The vacancy–H complex (Vac_Si–H_i) in 4H-carborundum (4H polytype, charge state -3, point group Cs) was studied in HSE06 at r2SCAN's lattice (remark: further local modes may be missing), where its bond length r(H–C) in the defect centre equals 1.104 angstrom.
The C–H complex (C_B–H_i) in hexagonal boron nitride (trigonal C_3v center with net charge 0, cell parameters taken from experiment) was studied in HSE06, where its bond length r(H–C) in the defect centre equals 1.086 angstrom.
The C–H complex (C_O–H_i) in m-zirconium(IV) oxide (charge state +1, 3-fold coordinated O site, C1 symmetry) was studied in r²SCAN, where its bond length r(H–C) in the defect centre equals 1.089 angstrom and its net spin magnetic moment equals 0 μ_B.
Within HSE06 at r2SCAN's lattice, the C–H complex (C_O–H_i) in c-diindium trioxide (q = +1, point group C1) is found to have a bond length r(H–C) in the defect centre of 1.107 angstrom.
Within PBEsol at r2SCAN's lattice, the C–H complex (C_O–H_i) in corundum (aluminum(III) oxide) (q = 0, point group C1) is found to have a bond length r(H–C) in the defect centre of 1.102 angstrom.
The B–H complex (B_C–H_i) in cubic diamond (carbon) (q = 0, point group C1, approximately Cs) was studied in r²SCAN, where its bond length r(H–C) in the defect centre equals 1.126 angstrom, its bond length r(B–H) in the defect centre equals 1.194 angstrom and its net spin magnetic moment equals 0 μ_B.